compound, symmetry, system, functional, remark, E_f [eV]
Cs2NaInBr6, Fm-3m, "neutral O interstitial, 30-atom cell, from the pure elements", MACE-MPA-0+D3(BJ) (machine-learned potential), -, 0.21
In₄Ga₃P₆As, Imm2, "neutral P-site vacancy (site 3 of 6), 28-atom cell, μ_i = μ_i(pure element)", r2SCAN+D3(BJ), -, 2.72
Rh-Cu compound Rh₃Cu, C2/m, "neutral Rh-site vacancy (site 2 of 3), 32-site supercell, μ_Cu at the Cu-rich limit", GGA-PBEsol, -, 1.72
Ti-Cu-Al compound Ti₅Cu₃Al₂, P3m1, "neutral Al-on-Ti antisite defect (site 2 of 5), 40-atom cell, μ_i = μ_i(pure element)", GGA-PBEsol, -, -1.06
CsKSeF₆, P312, "neutral H in an interstitial position, 27-atom cell, μ_i = μ_i(pure element)", PBEsol+D3, -, 2.10
V-Mn-Al compound V₅Mn₆Al, Immm, "neutral Mn-site vacancy (next to 2 Al, 6 Mn and 6 V), 24-atom cell, μ_i = μ_i(pure element)", PET-OMat-S (machine-learned potential), -, 2.28
Mg-Rh-Zn compound MgRh₄Zn₃, R3̄m, "neutral Rh-on-Mg antisite defect, 32-atom cell, μ_i = μ_i(pure element)", GGA-PBEsol, -, 1.37
Ti-Rh-Sn compound TiRh₂Sn, I4/mmm, "neutral Rh-site vacancy, 32-atom cell, μ_i = μ_i(pure element)", PET-MAD-S 1.6 (machine-learned potential), -, 1.59
Ba-Sr-Au compound Ba₂Sr₆Au, Fm3̄m, "neutral Sr-site vacancy, 36-atom cell, μ_i = μ_i(pure element)", r2SCAN+D4, -, 1.43
V-Co compound VCo₇, Fm3̄m, "neutral vanadium-site vacancy, 32-site supercell, μ_Co at the Co-rich limit", GGA-PBEsol, doubtful, 2.25
lanthanum copper fluoride LaCu₂F₈, I422, "neutral Cu-site vacancy, 33-atom cell, μ_i = μ_i(pure element)", HSE, doubtful: it includes the strain energy of another functional's geometry, 7.11
SrCuInS3, Cmcm, "neutral In-on-Sr antisite, 36-atom cell, from the pure elements", PET-MAD-S 1.6 (machine-learned potential), -, 4.41